DFT results

formula; symmetry; theory; E_form [eV/atom]
TaYN2O; Pmc21, no. 26; PBEsol; -2.04
Hf2Co2In; P4/mbm; PET-OMat-S (machine-learned potential); -0.37